Relaxed structures from a DFT study of MoP adsorbed on Mo/N-terminated β-Mo2N(001)

They can include metastable forms and reference structures, such as a clean host or a free molecule. Learned potentials proposed many of the starting structures, and made any amorphous part.

A slab (Mo73N36P), relaxed in rev-vdW-DF2 with the first 72 atoms held:
110
Lattice="12.0037 0 0 -3.0009 9.0027 0 0 0 25" pbc="T T F"
Mo 1.511 1.5 6
Mo 7.512 1.5 6
Mo -1.49 4.501 6
Mo 4.511 4.501 6
Mo 1.51 7.502 6
Mo 7.512 7.502 6
N 0.01 0 6.094
N 6.012 0 6.094
N 3.011 3.001 6.094
N 9.013 3.001 6.094
N 0.01 6.002 6.094
N 6.012 6.002 6.094
Mo 4.511 1.5 6.188
Mo 10.513 1.5 6.188
Mo 1.511 4.501 6.188
Mo 7.512 4.501 6.188
Mo -1.49 7.502 6.188
Mo 4.511 7.502 6.188
Mo 3.011 0 7.997
Mo 9.013 0 7.997
Mo 0.01 3.001 7.997
Mo 6.012 3.001 7.997
Mo 3.011 6.002 7.997
Mo 9.013 6.002 7.997
N 1.511 1.5 8.091
N 7.512 1.5 8.091
N -1.49 4.501 8.091
N 4.511 4.501 8.091
N 1.51 7.502 8.091
N 7.512 7.502 8.091
Mo 0.01 0 8.185
Mo 6.012 0 8.185
Mo 3.011 3.001 8.185
Mo 9.013 3.001 8.185
Mo 0.01 6.002 8.185
Mo 6.012 6.002 8.185
Mo 4.511 1.5 9.993
Mo 10.513 1.5 9.993
Mo 1.511 4.501 9.993
Mo 7.512 4.501 9.993
Mo -1.49 7.502 9.993
Mo 4.511 7.502 9.993
N 3.011 0 10.088
N 9.013 0 10.088
N 0.01 3.001 10.088
N 6.012 3.001 10.088
N 3.011 6.002 10.088
N 9.013 6.002 10.088
Mo 1.511 1.5 10.182
Mo 7.512 1.5 10.182
Mo -1.49 4.501 10.182
Mo 4.511 4.501 10.182
Mo 1.51 7.502 10.182
Mo 7.512 7.502 10.182
Mo 0.01 0 11.99
Mo 6.012 0 11.99
Mo 3.011 3.001 11.99
Mo 9.013 3.001 11.99
Mo 0.01 6.002 11.99
Mo 6.012 6.002 11.99
N 4.511 1.5 12.084
N 10.513 1.5 12.084
N 1.511 4.501 12.084
N 7.512 4.501 12.084
N -1.49 7.502 12.084
N 4.511 7.502 12.084
Mo 3.011 0 12.178
Mo 9.013 0 12.178
Mo 0.01 3.001 12.178
Mo 6.012 3.001 12.178
Mo 3.011 6.002 12.178
Mo 9.013 6.002 12.178
N 6.021 5.997 14.044
N -2.977 8.997 14.045
N 6.008 0.025 14.076
Mo 7.55 1.465 14.13
N 2.995 3.026 14.058
N 9.025 2.983 14.072
N 0.011 6.008 14.055
Mo 7.587 7.42 14.063
Mo 1.536 7.503 14.148
Mo 1.506 1.505 14.162
Mo 10.559 1.539 14.246
Mo -1.485 4.476 14.167
Mo 7.536 4.506 14.246
Mo 4.465 4.569 14.154
Mo 4.475 7.498 14.215
Mo 4.486 1.509 14.251
Mo 1.471 4.486 14.254
Mo -1.492 7.49 14.265
Mo 0.026 0.022 16.039
Mo 3.031 0.034 15.982
Mo 0.007 2.999 15.993
Mo 2.991 2.981 16.047
Mo 5.928 3.109 15.952
Mo -0.017 5.989 16.049
Mo 9.034 5.968 15.992
Mo 9.047 3.018 16.099
Mo 5.902 6.035 16.076
Mo 3.049 6.105 16.078
Mo 3.019 8.941 16.128
Mo 6.12 8.894 16.068
N 7.306 1.729 16.248
N 7.607 7.423 16.231
N 1.496 1.504 16.346
N 4.413 4.513 16.322
N 1.415 7.521 16.309
N -1.454 4.48 16.379
P 4.522 7.469 17.654
Mo 7.992 0.816 17.863

A slab (Mo73N36P), relaxed in rev-vdW-DF2 with the first 72 atoms held:
110
Lattice="12.0037 0 0 -3.0009 9.0027 0 0 0 25" pbc="T T F"
Mo 1.511 1.5 6
Mo 7.512 1.5 6
Mo -1.49 4.501 6
Mo 4.511 4.501 6
Mo 1.51 7.502 6
Mo 7.512 7.502 6
N 0.01 0 6.094
N 6.012 0 6.094
N 3.011 3.001 6.094
N 9.013 3.001 6.094
N 0.01 6.002 6.094
N 6.012 6.002 6.094
Mo 4.511 1.5 6.188
Mo 10.513 1.5 6.188
Mo 1.511 4.501 6.188
Mo 7.512 4.501 6.188
Mo -1.49 7.502 6.188
Mo 4.511 7.502 6.188
Mo 3.011 0 7.997
Mo 9.013 0 7.997
Mo 0.01 3.001 7.997
Mo 6.012 3.001 7.997
Mo 3.011 6.002 7.997
Mo 9.013 6.002 7.997
N 1.511 1.5 8.091
N 7.512 1.5 8.091
N -1.49 4.501 8.091
N 4.511 4.501 8.091
N 1.51 7.502 8.091
N 7.512 7.502 8.091
Mo 0.01 0 8.185
Mo 6.012 0 8.185
Mo 3.011 3.001 8.185
Mo 9.013 3.001 8.185
Mo 0.01 6.002 8.185
Mo 6.012 6.002 8.185
Mo 4.511 1.5 9.993
Mo 10.513 1.5 9.993
Mo 1.511 4.501 9.993
Mo 7.512 4.501 9.993
Mo -1.49 7.502 9.993
Mo 4.511 7.502 9.993
N 3.011 0 10.088
N 9.013 0 10.088
N 0.01 3.001 10.088
N 6.012 3.001 10.088
N 3.011 6.002 10.088
N 9.013 6.002 10.088
Mo 1.511 1.5 10.182
Mo 7.512 1.5 10.182
Mo -1.49 4.501 10.182
Mo 4.511 4.501 10.182
Mo 1.51 7.502 10.182
Mo 7.512 7.502 10.182
Mo 0.01 0 11.99
Mo 6.012 0 11.99
Mo 3.011 3.001 11.99
Mo 9.013 3.001 11.99
Mo 0.01 6.002 11.99
Mo 6.012 6.002 11.99
N 4.511 1.5 12.084
N 10.513 1.5 12.084
N 1.511 4.501 12.084
N 7.512 4.501 12.084
N -1.49 7.502 12.084
N 4.511 7.502 12.084
Mo 3.011 0 12.178
Mo 9.013 0 12.178
Mo 0.01 3.001 12.178
Mo 6.012 3.001 12.178
Mo 3.011 6.002 12.178
Mo 9.013 6.002 12.178
N -0.002 0.008 14.038
N 3.025 2.989 14.047
N 3.021 8.995 14.05
Mo 1.592 1.435 14.059
N 9.011 3.016 14.073
Mo -1.467 4.478 14.144
N -0.003 5.998 14.077
N 5.998 6.004 14.063
Mo 1.529 7.463 14.136
Mo 7.464 7.55 14.147
Mo 7.528 1.51 14.163
Mo 10.455 1.478 14.243
Mo 1.526 4.53 14.218
Mo 4.49 4.498 14.173
Mo 4.514 1.478 14.252
Mo 7.485 4.494 14.259
Mo -1.468 7.535 14.252
Mo 4.531 7.531 14.252
Mo 6.016 0.036 16.04
Mo 8.983 0.036 15.996
Mo 6.027 3.002 15.988
Mo 8.895 6.102 15.958
Mo -0.003 8.954 15.988
Mo 8.99 8.989 16.028
Mo 0.115 2.905 16.066
Mo 8.985 2.972 16.1
Mo 2.98 3.097 16.081
Mo 2.942 5.925 16.08
Mo 0.086 5.985 16.13
Mo 6.013 6.023 16.054
N 1.57 1.413 16.228
N 4.586 4.499 16.317
N 10.27 4.726 16.262
N 1.543 7.553 16.294
N 7.492 1.504 16.387
N 7.424 7.597 16.362
P 1.574 4.487 17.659
Mo -0.783 4.038 17.861
